Relaxed structures from a DFT study of these cases:
- a regular Si-Si bond with added O near the interface of SiO2 on Si(001)
- a regular Si-Si bond near the interface of SiO2 on Si(001)

They can include metastable forms and reference structures, such as a clean host or a free molecule. Learned potentials proposed many of the starting structures, and made any amorphous part.

A periodic cell (H6O87Si166, charge -2), relaxed in r2SCAN:
259
Lattice="12.1738 0 0 0 12.1738 0 -0.3008 0.1299 29.8115" pbc="T T T"
O 5.922 6.177 0.083
Si 9.309 11.203 0.133
O 3.861 1.411 0.169
Si 2.44 8.945 0.412
O 10.297 9.955 0.417
Si 2.316 0.928 0.541
Si 9.728 2.996 0.601
Si 4.464 5.6 0.644
Si 11.719 7.658 0.632
Si 7.046 10.657 0.649
Si 5.331 1.936 0.719
Si 12.004 3.863 0.665
Si 7.367 6.786 0.715
O 8.681 4.224 0.795
O 9.959 0.121 1.128
Si 2.321 10.988 1.673
Si 3.475 7.353 1.847
Si 10.863 9.413 1.9
Si 6.082 0.128 1.991
Si 1.162 2.427 1.951
Si 12.076 5.83 1.96
Si 7.119 8.716 1.961
Si 4.829 3.774 2.05
Si 8.296 5.175 2.102
Si 9.68 1.345 2.205
Si 0.474 10.434 3.127
Si 4.142 11.573 3.175
Si 2.937 3.163 3.314
Si 1.713 6.644 3.257
Si 5.274 8.039 3.265
Si 9.004 9.123 3.334
Si 11.581 1.812 3.437
Si 6.603 4.323 3.449
Si 10.227 5.565 3.381
Si 7.809 0.725 3.452
Si 1.088 8.569 4.53
Si 3.532 1.244 4.58
Si 10.863 3.693 4.689
Si 2.349 4.934 4.725
Si 5.96 6.22 4.675
Si 4.715 9.823 4.667
Si 8.426 10.989 4.686
Si 12.111 12.127 4.708
Si 7.194 2.513 4.806
Si 9.627 7.365 4.753
Si 1.757 0.628 6.024
Si 5.324 1.849 6.039
Si 11.497 7.995 6.021
Si 2.888 9.169 5.992
Si 6.574 10.386 6.031
Si 9.056 3.095 6.093
Si 0.508 4.32 6.054
Si 4.171 5.554 6.061
Si 7.786 6.753 6.074
Si 10.252 11.58 6.055
Si 5.972 0.038 7.395
Si 9.656 1.248 7.41
Si 1.126 2.471 7.378
Si 4.761 3.696 7.386
Si 8.418 4.924 7.428
Si 12.086 6.158 7.391
Si 3.542 7.377 7.391
Si 7.19 8.579 7.42
Si 10.864 9.775 7.43
Si 2.338 10.987 7.386
Si 7.811 0.653 8.749
Si 2.943 3.089 8.748
Si 11.48 1.874 8.76
Si 6.585 4.288 8.766
Si 10.261 5.538 8.76
Si 1.73 6.742 8.757
Si 5.372 7.951 8.773
Si 9.027 9.162 8.785
Si 0.515 10.41 8.77
Si 4.153 11.588 8.755
Si -0.086 0.068 10.134
Si 3.549 1.259 10.112
Si 7.22 2.475 10.13
Si 10.886 3.712 10.122
Si 2.357 4.913 10.124
Si 9.626 7.32 10.147
Si 1.108 8.564 10.109
Si 4.771 9.779 10.131
Si 8.424 11.012 10.119
Si 5.974 6.108 10.15
Si 1.737 0.672 11.502
Si 5.381 1.855 11.464
Si 9.051 3.115 11.479
Si 0.557 4.285 11.488
Si 4.157 5.504 11.534
Si 7.803 6.688 11.522
Si 11.467 7.936 11.472
Si 2.939 9.147 11.461
Si 6.596 10.407 11.478
Si 10.25 11.636 11.472
Si 5.991 0.061 12.844
Si 9.673 1.309 12.836
Si -0.041 6.113 12.826
Si 7.177 8.557 12.801
Si 10.823 9.775 12.788
Si 2.324 10.971 12.787
Si 1.177 2.494 12.909
Si 4.798 3.649 12.858
Si 8.441 4.878 12.935
Si 3.525 7.354 12.868
Si 8.98 9.202 14.142
Si 0.492 10.33 14.115
Si 7.827 0.753 14.185
Si 11.491 1.903 14.236
Si 10.354 5.519 14.213
Si 5.366 7.985 14.186
Si 4.136 11.559 14.151
Si 3.046 3.013 14.303
Si 6.57 4.232 14.291
Si 1.73 6.701 14.272
Si -0.107 12.156 15.447
Si 5.977 6.169 15.508
Si 9.718 7.41 15.463
Si 8.367 11.07 15.461
Si 2.502 4.894 15.618
Si 1.047 8.551 15.584
Si 4.768 9.788 15.577
Si 3.583 1.109 15.652
Si 10.92 3.713 15.656
Si 7.153 2.398 15.767
Si 7.941 6.59 16.671
Si 10.273 11.441 16.747
Si 1.771 0.103 16.829
Si 2.826 9.363 16.846
Si 6.438 10.931 16.798
Si 8.888 3.562 16.906
Si 0.683 4.317 16.938
Si 11.248 8.477 16.911
Si 5.544 1.047 17.009
Si 4.305 5.575 17.033
O 8.294 5.072 17.187
O 10.73 9.968 17.313
O 2.316 10.826 17.375
O 0.394 5.774 17.616
H 4.803 4.37 17.766
H 10.024 0.153 17.917
O 7.837 7.62 17.94
O 1.257 0.77 18.233
O 1.05 3.366 18.228
O 3.064 8.433 18.2
O 6.881 10.163 18.206
O 11.355 7.851 18.425
O 9.238 3.108 18.453
Si 4.138 7.301 18.668
Si 7.019 8.676 18.831
Si 11.716 6.348 18.852
O 10.372 5.484 19.032
O 5.529 8.075 19.007
Si 1.589 2.099 19.065
Si 4.615 1.344 19.2
O 3.2 2.183 19.274
Si 9.673 4.154 19.615
O 4.349 12.018 19.821
O 5.627 2.134 20.204
O 0.44 6.319 20.181
O 3.711 6.711 20.154
O 7.829 8.806 20.227
O 0.797 1.989 20.481
O 10.763 3.422 20.526
O 8.408 4.635 20.476
H 2.15 10.986 20.581
O 6.069 5.707 20.82
Si 3.476 11.379 21.049
O 10.6 0.87 21.143
O 8.009 1.465 21.088
H 2.408 7.944 21.117
O 8.727 11.137 21.135
Si 11.542 2.2 21.2
Si 4.702 6.349 21.402
Si 6.556 2.019 21.517
Si 8.126 9.691 21.543
Si 7.267 4.913 21.555
Si 9.121 0.434 21.651
Si 0.544 6.913 21.671
O 4.218 10.089 21.692
O 1.731 8 21.801
O 6.728 3.501 22.145
O 11.322 7.623 22.056
O 3.345 0.333 22.211
O 5.073 7.691 22.214
O 3.998 5.233 22.337
O 6.732 9.82 22.342
O 9.202 9.02 22.525
O 5.87 1.051 22.634
O 0.765 5.638 22.645
Si 5.244 9.25 22.601
O 11.769 2.639 22.743
O 7.761 5.824 22.804
Si 4.344 1.112 23.206
O 3.906 2.662 23.165
O 9.946 4.544 23.237
Si 10.397 8.215 23.224
O 9.045 0.518 23.269
Si 3.873 4.208 23.583
Si 10.99 3.49 23.878
Si 8.944 5.635 23.895
O 9.745 7.019 24.111
Si 1.072 5.279 24.181
O 11.3 9.131 24.216
O 4.987 9.412 24.202
O 2.446 4.46 24.285
O 11.341 0.227 24.434
Si 9.878 0.896 24.593
O 4.265 0.423 24.676
O 5.038 4.479 24.681
O 10.102 2.487 24.779
O -0.101 4.311 24.757
O 1.153 6.649 25.017
O 1.723 11.948 24.967
O 4.802 7.021 25.108
O 8.389 5.112 25.309
Si 5.438 8.468 25.448
O 7.066 8.426 25.586
Si 0.243 12.134 25.599
Si 11.182 9.356 25.828
Si 3.113 12.242 25.762
O 9.133 0.35 25.89
Si 4.938 5.596 25.853
O 9.59 9.379 26.079
O -0.25 10.735 26.29
Si 1.127 7.358 26.469
O 2.272 8.503 26.488
O 0.343 1.294 26.554
O 11.874 8.117 26.623
Si 8.072 9.214 26.598
O 2.935 1.367 26.719
O 3.658 5.247 26.747
O 7.443 10.698 26.741
O 3.346 10.972 26.727
Si 7.739 5.074 26.788
O 6.259 5.719 26.755
O 4.827 8.925 26.881
Si 8.246 12.044 27.137
O 7.478 3.555 27.237
Si 3.336 9.446 27.263
O 7.172 0.994 27.543
Si 1.586 1.906 27.452
O 1.777 3.528 27.583
O 1.373 6.186 27.575
Si 2.475 4.995 27.81
O 8.694 5.892 27.799
O 8.155 8.469 28.019
Si 7.349 2.393 28.341
O 9.226 11.72 28.378
Si 8.704 7.165 28.841
O 3.011 9.352 28.841
O 1.305 1.2 28.878
O 8.787 2.364 29.096
H 0.038 4.31 29.121
H 5.963 10.573 29.211
O 6.042 2.52 29.297
O 3.159 5.168 29.263
O 10.255 7.397 29.317
O 0.647 8.453 29.79

A periodic cell (H6O87Si166, charge +1, net moment 1 μB), relaxed in r2SCAN:
259
Lattice="12.1738 0 0 0 12.1738 0 -0.3008 0.1299 29.8115" pbc="T T T"
O 1.072 8.333 0.006
Si 9.336 11.249 0.121
O 3.817 1.402 0.209
O 5.86 6.025 0.227
Si 2.545 8.971 0.421
O 10.367 10.043 0.43
Si 2.264 0.942 0.522
Si 11.817 7.676 0.543
Si 7.089 10.556 0.62
Si 5.3 1.938 0.677
Si 4.364 5.517 0.72
Si 11.867 3.893 0.758
Si 7.304 6.499 0.88
Si 9.521 3.255 0.96
O 9.882 0.228 1.107
Si 2.327 10.996 1.694
Si 6.102 0.079 1.922
Si 3.483 7.34 1.898
Si 10.892 9.389 1.86
Si 1.084 2.414 1.964
Si 12.055 5.875 1.975
Si 7.153 8.585 1.952
Si 4.774 3.692 2.122
Si 8.329 4.861 2.187
Si 9.647 1.357 2.272
Si 0.488 10.392 3.137
Si 4.167 11.558 3.159
Si 1.707 6.634 3.286
Si 5.301 7.987 3.291
Si 9.03 9.053 3.31
Si 2.877 3.097 3.35
Si 10.216 5.534 3.412
Si 7.776 0.656 3.462
Si 11.568 1.76 3.482
Si 6.562 4.205 3.522
Si 3.522 1.188 4.604
Si 1.086 8.545 4.565
Si 10.863 3.66 4.722
Si 2.326 4.896 4.741
Si 5.956 6.15 4.698
Si 4.726 9.794 4.658
Si 8.429 10.918 4.675
Si 12.107 12.07 4.733
Si 9.624 7.326 4.779
Si 7.164 2.408 4.864
Si 1.751 0.569 6.043
Si 11.49 7.957 6.04
Si 2.899 9.141 5.991
Si 6.58 10.338 6.028
Si 5.29 1.788 6.082
Si 9.043 3.046 6.102
Si 0.498 4.283 6.08
Si 4.158 5.504 6.072
Si 7.78 6.71 6.086
Si 10.239 11.528 6.057
Si 9.652 1.2 7.418
Si 1.12 2.423 7.392
Si 4.745 3.651 7.416
Si 8.407 4.877 7.438
Si 12.073 6.119 7.414
Si 3.532 7.336 7.403
Si 7.179 8.534 7.435
Si 10.853 9.736 7.444
Si 2.334 10.938 7.415
Si 5.965 12.151 7.419
Si 7.804 0.612 8.756
Si 11.472 1.83 8.767
Si 2.929 3.047 8.768
Si 6.577 4.248 8.78
Si 10.248 5.498 8.771
Si 1.725 6.705 8.772
Si 5.361 7.911 8.787
Si 9.017 9.122 8.794
Si 0.504 10.369 8.784
Si 4.148 11.537 8.78
Si 3.545 1.216 10.118
Si 7.214 2.434 10.133
Si 10.877 3.668 10.127
Si 2.345 4.874 10.132
Si 1.1 8.526 10.118
Si 4.763 9.733 10.146
Si 8.416 10.973 10.124
Si -0.094 12.202 10.142
Si 5.963 6.068 10.152
Si 9.613 7.283 10.155
Si 1.727 0.634 11.504
Si 5.376 1.819 11.465
Si 9.043 3.08 11.485
Si 0.547 4.251 11.494
Si 4.149 5.467 11.537
Si 7.793 6.656 11.528
Si 11.456 7.903 11.479
Si 2.924 9.11 11.471
Si 6.589 10.37 11.484
Si 10.237 11.602 11.477
Si 9.664 1.274 12.838
Si -0.051 6.081 12.825
Si 7.168 8.523 12.81
Si 10.813 9.743 12.788
Si 2.314 10.937 12.793
Si 5.98 12.198 12.847
Si 1.174 2.458 12.911
Si 4.792 3.613 12.865
Si 8.425 4.842 12.935
Si 3.516 7.318 12.873
Si 8.972 9.174 14.145
Si 0.477 10.303 14.117
Si 7.814 0.723 14.174
Si 11.482 1.876 14.224
Si 10.341 5.492 14.202
Si 5.357 7.951 14.195
Si 4.124 11.527 14.153
Si 3.041 2.985 14.303
Si 6.562 4.203 14.299
Si 1.721 6.67 14.272
Si -0.116 12.134 15.444
Si 5.962 6.136 15.518
Si 9.705 7.377 15.456
Si 8.355 11.045 15.453
Si 3.587 1.079 15.647
Si 10.92 3.691 15.638
Si 2.507 4.868 15.613
Si 1.034 8.52 15.574
Si 4.758 9.76 15.571
Si 7.138 2.366 15.758
Si 7.933 6.559 16.688
Si 1.769 0.087 16.825
Si 2.811 9.33 16.847
Si 6.428 10.909 16.797
Si 10.262 11.419 16.75
Si 8.891 3.52 16.881
Si 0.681 4.307 16.93
Si 11.235 8.44 16.917
Si 5.534 1.032 17.021
O 8.286 5.027 17.144
Si 4.294 5.551 17.054
O 10.717 9.935 17.276
O 2.304 10.801 17.34
O 0.404 5.779 17.571
H 4.781 4.321 17.747
H 10.013 0.127 17.92
O 7.83 7.589 17.946
O 1.273 0.764 18.216
O 1.042 3.349 18.202
O 3.045 8.398 18.185
O 6.886 10.138 18.182
O 9.269 3.046 18.401
O 11.34 7.817 18.42
Si 4.126 7.286 18.692
Si 11.724 6.311 18.837
Si 7.017 8.66 18.84
O 10.394 5.419 18.958
O 5.517 8.074 18.977
Si 1.598 2.095 19.057
Si 4.619 1.351 19.227
O 3.21 2.2 19.241
Si 9.681 4.105 19.569
O 4.332 12.028 19.824
O 5.643 2.138 20.206
O 0.449 6.273 20.157
O 3.697 6.719 20.175
O 7.825 8.817 20.223
O 8.369 4.604 20.336
O 0.807 1.978 20.459
O 10.754 3.389 20.502
H 2.138 11.05 20.646
O 6.05 5.723 20.752
O 8.038 1.496 21.082
H 2.401 8.007 21.092
O 8.719 11.159 21.135
Si 3.481 11.411 21.089
O 10.621 0.861 21.171
Si 11.559 2.192 21.197
Si 4.715 6.36 21.413
Si 6.588 2.053 21.52
Si 7.276 4.939 21.452
Si 8.136 9.706 21.542
Si 0.559 6.92 21.634
Si 9.128 0.449 21.666
O 1.663 8.093 21.704
O 4.226 10.105 21.688
O 11.3 7.549 22.021
O 6.755 3.551 22.11
O 3.405 0.376 22.24
O 5.092 7.708 22.207
O 6.746 9.829 22.347
O 4.054 5.254 22.381
O 9.234 9.034 22.494
O 0.892 5.681 22.619
O 7.847 5.901 22.62
Si 5.255 9.269 22.6
O 5.917 1.103 22.657
O 11.834 2.676 22.714
O 10.031 4.607 23.116
Si 4.397 1.157 23.244
O 3.952 2.704 23.231
Si 10.415 8.206 23.188
O 9.037 0.546 23.284
Si 3.925 4.251 23.646
Si 11.042 3.556 23.816
Si 8.972 5.653 23.755
O 9.732 7.038 24.099
O 11.372 9.117 24.136
Si 1.132 5.338 24.172
O 4.985 9.442 24.196
O 11.345 0.295 24.417
O 2.503 4.524 24.354
Si 9.891 0.982 24.578
O 4.323 0.464 24.715
O 10.124 2.575 24.712
O -0.066 4.381 24.712
O 5.084 4.531 24.75
O 1.765 12.052 24.93
O 1.197 6.717 24.998
O 8.292 5.002 25.06
O 4.845 7.077 25.177
Si 5.47 8.542 25.457
O 7.099 8.555 25.58
Si 0.277 12.203 25.55
Si 11.241 9.418 25.73
Si 3.137 0.132 25.768
O 9.155 0.51 25.917
Si 5.018 5.654 25.917
O 9.638 9.541 25.921
O -0.172 10.777 26.212
O 0.353 1.346 26.534
Si 1.149 7.415 26.45
O 2.296 8.554 26.533
Si 8.156 9.349 26.524
Si 7.864 5.123 26.606
O 11.89 8.18 26.574
O 2.951 1.424 26.74
O 6.398 5.8 26.745
O 7.513 10.816 26.783
O 3.321 11.038 26.752
O 3.777 5.295 26.881
O 4.866 9.026 26.885
Si 8.306 12.174 27.168
O 7.608 3.667 27.257
O 9.046 6.023 27.282
Si 3.368 9.511 27.269
Si 1.584 1.959 27.434
O 1.768 3.581 27.584
O 1.404 6.233 27.553
O 7.271 1.122 27.682
Si 2.488 5.034 27.815
O 8.399 8.553 27.911
Si 7.306 2.572 28.397
Si 9.092 7.182 28.421
O 9.299 11.822 28.398
O 1.276 1.253 28.869
O 3.107 9.404 28.872
O 10.557 7.444 29.066
O 5.893 2.651 29.225
H -0.218 4.231 29.151
H 6.006 10.473 29.186
O 3.054 5.151 29.338
O 8.542 2.737 29.42
O 8.113 6.598 29.534

A periodic cell (H6O87Si166), relaxed in r2SCAN:
259
Lattice="12.1738 0 0 0 12.1738 0 -0.3008 0.1299 29.8115" pbc="T T T"
O 0.945 8.318 -0.003
Si 9.34 11.181 0.114
O 3.837 1.406 0.206
Si 7.26 6.879 0.352
Si 2.433 8.958 0.404
O 10.333 9.941 0.413
Si 2.286 0.942 0.535
Si 4.405 5.659 0.585
Si 11.706 7.654 0.625
Si 7.073 10.62 0.633
Si 5.305 1.97 0.693
Si 11.953 3.865 0.756
Si 9.676 3.096 0.948
O 7.928 5.575 1.026
O 9.97 0.088 1.133
Si 2.316 10.994 1.669
Si 6.112 0.13 1.939
Si 3.463 7.368 1.86
Si 7.138 8.637 1.917
Si 10.876 9.404 1.9
Si 1.165 2.424 1.984
Si 4.861 3.819 2.021
Si 12.092 5.846 1.983
Si 8.536 4.655 2.217
Si 9.745 1.249 2.265
Si 0.493 10.415 3.141
Si 4.174 11.562 3.147
Si 2.976 3.167 3.306
Si 1.732 6.636 3.28
Si 5.303 7.999 3.25
Si 9.014 9.063 3.311
Si 7.824 0.662 3.456
Si 11.634 1.76 3.494
Si 6.635 4.225 3.486
Si 10.297 5.52 3.455
Si 1.102 8.554 4.545
Si 3.561 1.225 4.564
Si 4.744 9.798 4.638
Si 10.909 3.642 4.745
Si 2.37 4.913 4.731
Si 6 6.169 4.654
Si 8.436 10.923 4.68
Si -0.03 12.079 4.75
Si 7.202 2.425 4.843
Si 9.646 7.334 4.767
Si 1.798 0.6 6.03
Si 4.205 5.524 6.049
Si 11.511 7.974 6.031
Si 2.917 9.152 5.976
Si 6.588 10.348 6.027
Si 5.326 1.796 6.061
Si 9.07 3.053 6.105
Si 0.547 4.286 6.08
Si 7.802 6.724 6.074
Si 10.259 11.537 6.055
Si 9.671 1.206 7.415
Si 1.155 2.435 7.394
Si 4.777 3.665 7.392
Si 8.43 4.891 7.427
Si -0.073 6.13 7.397
Si 3.563 7.349 7.385
Si 7.202 8.544 7.426
Si 10.876 9.748 7.44
Si 2.365 10.956 7.397
Si 5.982 12.163 7.411
Si 7.823 0.621 8.752
Si 11.496 1.842 8.759
Si 2.965 3.065 8.761
Si 6.599 4.261 8.77
Si 10.272 5.514 8.759
Si 1.75 6.721 8.757
Si 5.383 7.928 8.781
Si 9.038 9.134 8.788
Si 0.532 10.389 8.771
Si 4.171 11.55 8.777
Si 3.565 1.233 10.111
Si 7.232 2.447 10.126
Si 10.896 3.683 10.116
Si 2.369 4.891 10.122
Si 5.982 6.082 10.144
Si 9.635 7.295 10.149
Si 1.122 8.542 10.106
Si 4.783 9.747 10.142
Si 8.432 10.983 10.12
Si -0.075 12.216 10.135
Si 1.745 0.653 11.498
Si 5.393 1.835 11.462
Si 9.06 3.095 11.477
Si 0.564 4.269 11.484
Si 4.165 5.487 11.532
Si 7.81 6.67 11.52
Si 11.476 7.919 11.471
Si 2.943 9.126 11.463
Si 6.608 10.384 11.482
Si 10.256 11.615 11.471
Si 9.676 1.289 12.831
Si -0.037 6.094 12.824
Si 7.185 8.537 12.807
Si 10.828 9.758 12.785
Si 2.329 10.953 12.785
Si 5.994 12.213 12.845
Si 1.183 2.477 12.904
Si 4.804 3.63 12.86
Si 8.441 4.857 12.93
Si 3.527 7.337 12.872
Si 8.986 9.189 14.138
Si 0.495 10.319 14.106
Si 4.137 11.546 14.147
Si 7.827 0.741 14.173
Si 11.491 1.893 14.221
Si 10.35 5.506 14.2
Si 5.368 7.972 14.185
Si 3.049 3.005 14.297
Si 6.573 4.222 14.292
Si 1.732 6.688 14.267
Si -0.104 12.149 15.435
Si 5.971 6.158 15.51
Si 9.716 7.395 15.457
Si 8.366 11.062 15.452
Si 3.589 1.097 15.641
Si 10.917 3.701 15.643
Si 2.505 4.882 15.614
Si 1.046 8.541 15.575
Si 4.768 9.778 15.569
Si 7.146 2.388 15.757
Si 7.938 6.587 16.674
Si 10.275 11.436 16.739
Si 1.773 0.105 16.822
Si 2.822 9.353 16.837
Si 6.435 10.929 16.791
Si 8.884 3.547 16.896
Si 0.677 4.315 16.927
Si 11.247 8.461 16.906
Si 5.536 1.052 17.014
Si 4.299 5.568 17.038
O 8.286 5.058 17.149
O 10.728 9.956 17.277
O 2.316 10.822 17.342
O 0.382 5.784 17.569
H 4.79 4.347 17.745
H 10.03 0.15 17.907
O 7.837 7.619 17.936
O 1.27 0.778 18.216
O 1.034 3.366 18.211
O 3.053 8.422 18.181
O 6.881 10.161 18.186
O 9.228 3.093 18.434
O 11.349 7.842 18.415
Si 4.131 7.301 18.671
Si 11.713 6.333 18.831
Si 7.017 8.679 18.83
O 10.372 5.461 18.982
O 5.523 8.082 18.978
Si 1.587 2.108 19.06
Si 4.612 1.369 19.216
O 3.199 2.212 19.251
Si 9.665 4.147 19.596
O 4.331 12.045 19.815
O 0.449 6.29 20.146
O 5.63 2.157 20.206
O 3.699 6.723 20.151
O 7.818 8.833 20.221
O 8.389 4.646 20.425
O 0.791 1.985 20.464
O 10.756 3.417 20.499
H 2.134 11.041 20.607
O 6.056 5.738 20.785
O 8.018 1.52 21.101
H 2.393 7.996 21.078
O 8.684 11.183 21.136
Si 3.471 11.411 21.062
O 10.596 0.885 21.18
Si 11.542 2.212 21.198
Si 4.696 6.365 21.401
Si 6.56 2.064 21.527
Si 7.263 4.954 21.516
Si 8.118 9.722 21.54
Si 0.543 6.928 21.624
Si 9.105 0.466 21.676
O 1.682 8.067 21.723
O 4.222 10.106 21.656
O 11.292 7.591 21.989
O 6.723 3.555 22.135
O 3.374 0.357 22.231
O 5.057 7.71 22.209
O 4.009 5.249 22.342
O 6.73 9.82 22.354
O 9.229 9.067 22.488
O 0.817 5.68 22.616
Si 5.231 9.271 22.59
O 5.882 1.103 22.651
O 11.798 2.7 22.719
O 7.779 5.891 22.734
Si 4.359 1.151 23.23
O 3.902 2.696 23.196
O 9.972 4.621 23.166
Si 10.417 8.238 23.169
O 9.015 0.543 23.295
Si 3.874 4.244 23.605
Si 11.002 3.566 23.83
Si 8.952 5.691 23.832
O 9.741 7.075 24.088
O 11.383 9.137 24.12
Si 1.082 5.34 24.164
O 4.939 9.454 24.182
O 2.451 4.518 24.31
O 11.331 0.308 24.414
Si 9.873 0.984 24.586
O 4.285 0.469 24.706
O 10.09 2.578 24.718
O -0.105 4.384 24.727
O 5.029 4.527 24.71
O 1.732 12.05 24.933
O 1.147 6.717 24.988
O 4.805 7.076 25.134
O 8.362 5.131 25.221
Si 5.414 8.541 25.439
O 7.045 8.554 25.557
Si 0.248 12.203 25.56
Si 11.199 9.426 25.713
Si 3.106 0.133 25.767
O 9.59 9.561 25.834
O 9.166 0.524 25.94
Si 4.933 5.648 25.876
O -0.216 10.779 26.215
Si 1.082 7.418 26.441
O 2.229 8.56 26.496
Si 8.114 9.382 26.459
O 0.326 1.337 26.553
O 11.82 8.18 26.569
O 2.924 1.428 26.735
Si 7.764 5.125 26.716
O 7.475 10.851 26.696
O 3.288 11.034 26.744
O 3.662 5.311 26.799
O 6.278 5.759 26.752
O 4.8 9.004 26.87
O 7.538 3.619 27.236
Si 8.298 12.161 27.168
Si 3.302 9.5 27.256
Si 1.561 1.958 27.447
O 1.325 6.238 27.545
O 1.726 3.582 27.576
O 7.273 1.095 27.715
O 8.752 5.993 27.661
Si 2.424 5.048 27.795
O 8.364 8.656 27.869
Si 7.317 2.55 28.418
O 9.288 11.756 28.385
Si 8.729 7.292 28.66
O 3 9.378 28.845
O 1.281 1.256 28.884
O 5.913 2.645 29.236
H -0.138 4.228 29.153
H 5.997 10.523 29.193
O 3.039 5.19 29.291
O 10.226 7.402 29.333
O 8.585 2.734 29.396
O 5.441 6.5 29.703
